DFT results

At the r2SCAN, against HSE06's band edges level, the point defect Ca_Ru in Ru2SeS3 [P21, monoclinic] shows a defect's donor level, below the conduction-band bottom of 0.71 eV and a defect's deepest level, from the nearer band edge of 0.71 eV.
At the DFT (r2SCAN) level, Fe4Ni5 [P4/mmm] (elements: metals) shows an energy of the cheapest swap of two unlike atoms of 0.16 eV.
According to hybrid DFT (HSE06), SnPb4TeS4 [R3m, rhombohedral] has a theoretical least direct gap of 0.65 eV and a theoretical band gap with spin-orbit coupling of 0.20 eV.
According to r2SCAN+rVV10, NbAg2KSe4 [Ama2, orthorhombic] has a volume of 29.0 Å³ per atom.
According to HSE06 (on a learned potential's structures, which DFT didn't relax again where its forces were small, with any size correction from that potential's own relaxations, and in HSE06's lattice), LiNiSbO4 [Imma] (remark: here with no correction for the supercell's size) has a migration barrier for O by vacancies along the easiest path, by HSE06 of 1.30 eV.
At the RPBE level, the (001) facet of PbFe6Si [P4/mmm, tetragonal] shows an adsorption energy of O by RPBE of -0.687 eV.
At the DFT (r2SCAN) level, Lu2V2O7 [C2/m] (remark: the magnetic order is undecided) shows a net moment of 0.18 μB per atom. When Lu2V2O7 (pyrochlore, Fd-3m) is measured, the saturation moment per atom is 0.169 μB (4.2 K).
At the DFT (r2SCAN) level, Al2SiTe [I-42d, tetragonal] shows an energy of the cheapest swap of two unlike atoms of 0.77 eV.
At the DFT (r2SCAN) level, the (010) facet of Pd2La2Ge [C2/c, monoclinic] shows a surface energy of 0.99 J/m².
At the DFT (r2SCAN) level, Ag2CdSiTe2Se2 [C2] shows a bulk modulus of 46 GPa.
At the DFT (r2SCAN) level, the (110) facet of Mg4TeO7 [F-43m, cubic] shows an ionization potential of 3.58 eV.
According to DFT (r2SCAN), UMgPb2O6 [P21/c, monoclinic] has a net moment of 0.00 μB per atom.